zb-AlN with 12.5% of the cations replaced by Mg and 4.17% of the N sites left vacant for charge compensation, fully relaxed, single Al42Mg6N46 SQS by DFT (r2SCAN) (remark: not checked against measurements) -> energy relative to the wurtzite phase 79.8 meV per formula unit
reaction NiCp(NO)* → Ni(NO)* + (Cp)* on Ni-terminated δ-Ni2Si(100) (axes b < a < c) precovered with 2.9 N(CH3)2 per nm², simulation cell of 1.05 nm² in the surface plane by harmonic transition-state theory on optB88-vdW//rev-vdW-DF2 (remark: the same calculation in rev-vdW-DF2 missed its lab check on clean surfaces' barriers; the layer rearranges into a higher form than its reference, and a lower one may exist; an adsorbate's ring lies on the surface, and has nearly left its metal; the barrier may be too high, as the path starts above the reactants' lowest state; a lower path, on which other bonds change too, may exist; may be too fast, as any rise to the separated fragments isn't counted) -> lg(k_fwd/s⁻¹) at 200 °C -1.2, lg(k_fwd/s⁻¹) at 300 °C 1.4, lg(k_fwd/s⁻¹) at 400 °C 3.2
w-aluminium nitride, substitutional S impurity at the N site adjacent to a substitutional Sc impurity at the Al site (SN–ScAl), charge 0, spin 1/2, about Cs symmetry, nucleus: S with 3 Al at 2.19 Å and 1 Sc at 2.39 Å, part of the defect, 2.39 Å from the atom with the most spin by DD-PBE0 on HSE06 geometries -> ³³S nuclear quadrupole coupling constant 4.80 MHz, site spin magnetisation (Voronoi-cell integration) 0.076 electrons
fluorinated alpha-Al2O3(0001), 15.3 F/nm², ligand transfer F* + TiCl4 → Cl* + TiFCl3, which hands Cl to a top Al atom (originally bonded to 3 O and 3 F; already with 2 Cl in place of as many F), lateral cell area of 1.37 nm² by HSE06-D3(BJ)//r2SCAN+rVV10 (remark: r2SCAN+rVV10 missed its lab check on barriers; a higher saddle may lie on the way; a lower path may exist; a surface atom is also pulled from its site; the product has a lower form; the saddle may be that of another motion) -> overall energy barrier, desorption included (largest energy rise from any state to any later state) 2.79 eV